tetragonal Fe₄BeB (P4/nbm), transition: Curie by PBE linear response -> Curie-Weiss temperature from linear response 1228 K, magnon bandwidth from linear-response theory 648 meV, spin-wave stiffness D from linear response 147 meV Å²
CsCl-type FeCo, transition: Curie by PBE linear response -> Curie-Weiss temperature from linear response 2013 K
tetragonal Sr₄Fe₃CrO₈ (P4/mmm), transition: Curie by r2SCAN linear response -> Curie-Weiss temperature from linear response -263 K
monoclinic Sr₂Fe₄Cr₂O₁₁ (C2), transition: Néel by r2SCAN linear response -> Curie-Weiss temperature from linear response -1162 K
tetragonal MnCuP (P4/nmm) by r2SCAN linear response -> Curie-Weiss temperature from linear response -3295 K
Fe3O2F5 (C2), transition: Néel by r2SCAN linear response -> Curie-Weiss temperature from linear response -1046 K, magnon bandwidth from linear-response theory 127 meV, linear-response magnon speed 31.6 km s⁻¹
Heusler Co₂FeSi, transition: Curie by PBE linear response -> Curie-Weiss temperature from linear response 1120 K, magnon bandwidth from linear-response theory 766 meV, spin-wave stiffness D from linear response 279 meV Å² [measured: Curie-Weiss temperature 1150 K (Heusler), spin-wave stiffness 715 meV Å²]
orthorhombic LiFeAs (Pnma), transition: Néel by PBE linear response -> Curie-Weiss temperature from linear response -373 K